PET-OMat-S (machine-learned potential) predicts that Cs2Rb2AuBr3 [No. 65] has an atomic volume of 47.4 Å^3/atom. GGA-PBEsol predicts that xenotime-type LuPO4 (external pressure of 4 GPa) has a calculated band-gap energy of 6.17 eV. In the lab, LuPO4 (I41/amd) at ambient pressure shows a band gap of 8.27 eV (approximate value).